| formula | space group | system | theory | remark | result |
|---|---|---|---|---|---|
| ZnInGaO4 | R3m | K on In's site, ordered model, charge -2, no free-carrier scattering, averaged over directions | PBEsol (partly with r2SCAN force constants) + T-matrix and Boltzmann transport | the same calculation in r2SCAN missed its lab check on dopants that give free carriers; the defect's scattering is probably a little low; the real, disordered material conducts heat much less well | concentration of defects at which the phonon thermal conductivity at 300 K falls by 10% 6.7e+19 cm⁻³ |
| chlorinated (0001) surface of α-Al2O3 carrying 5.1 terminal (singly bonded) Cl and 5.1 bridging OH per nm² | - | C atom (in C4H12NSi; bonded to 2 H, N and C; one of 2 alike) of the adsorbed product of the step O-H* + SiH2(NEt2)2 → O-SiH2(NEt2)* + HNEt2, surface coverage 0.73 nm⁻² | PBEsol ΔSCF on r2SCAN+rVV10 geometries | its lab check passed, but had no case like this; the product may have lower forms | C 1s BE (vs. E_vac of the adsorbate-free surface, one-point calibration to experiment) 291.67 eV |
| lithium- and yttrium-codoped wurtzite ZnO, with 8.33% and 8.33% of cation sites occupied, respectively | - | zero stress, one Zn40Li4Y4O48 special quasirandom structure (SQS), single-domain | DFT-r2SCAN | not checked against measurements | elastic stiffness C11 176 GPa; elastic stiffness C12 108 GPa; elastic stiffness C13 97 GPa; elastic stiffness C33 158 GPa; elastic stiffness C44 35 GPa |
| reaction of SiI3OCH3 with HI to form SiI4 and CH3OH in the gas phase | - | - | transition-state theory with Eckart tunneling on ωB97M-V//ωB97X-D3(BJ) | this method missed its lab check on rates | log10 of the bimolecular rate constant in cm³/(molecule·s) at 100 °C (high-pressure limit) -29.0; log10 of the bimolecular rate constant in cm³/(molecule·s) at 200 °C (high-pressure limit) -25.9; log10 of the bimolecular rate constant in cm³/(molecule·s) at 300 °C (high-pressure limit) -23.9; log10 of the bimolecular rate constant in cm³/(molecule·s) at 400 °C (high-pressure limit) -22.4 |
| low-cristobalite SiO2(101) (single-silanol coverage: 4.9 nm⁻²) | - | band of the Hf-C stretch of CH bonded to two C and Hf (mixed with the skeletal bend at CH bonded to two C and Hf; 2 modes per cell) at the reacting site after the step O-H* + HfCp2Me2 → O-Hf(C5H5)2Me* + CH4, supercell cross-section 1.6 nm² | r2SCAN+rVV10 | the product may have lower forms | average length of the stretching bonds 2.500 Å; bond-parallel Cartesian force constant k∥ between the two bonded atoms 3.3 eV/Å² |
| AlP (F-43m) at a substitutional Si doping level of 7.6×10²⁰ cm⁻³ (Al-site dopant fraction x = 3.12%) | - | non-SOC calculation, ordered array of neutral impurities, host at its undoped r2SCAN lattice constants | HSE06 on r2SCAN geometries | not checked against measurements | electron Fermi energy (EF − Ec) with the donors replaced by host atoms and their electrons compensated by jellium 0.369 eV |
| hydroxylated β-Ga2O3(010), with 5.8 terminal OH and 5.8 bridging OH per nm² | - | Cl atom (bonded to Ga of the surface; accepting 3 H bonds from O) of reacted HCl (split into Cl (on Ga) and H (on O)), coverage 0.73 per nm² | r2SCAN+rVV10 | other products may be lower | d(Cl–Ga_surf) 2.45 Å; shortest d(H···A) of the accepted O–H···A hydrogen bonds 2.22 Å; height above the topmost non-hydrogen atom of the adsorbate-free surface 0.1 Å |
| amorphous Si3N4 (NH2: 4.3 nm⁻², NH: 4.3 nm⁻²) | - | C atom (in a molecule with no bond to the surface; bonded to H, 2 C and Ru; one of 8 alike) of intact adsorbed Ru(EtCp)2, surface coverage 0.86 nm⁻² | r2SCAN+rVV10 | one small patch, and a learned potential made the glass; the surface is metastable, as it has a lower form | d_C-H 1.08 Å; C–C bond length 1.43 Å; d_C-Ru 2.18 Å; height above the topmost non-hydrogen atom of the adsorbate-free surface 3.3 Å |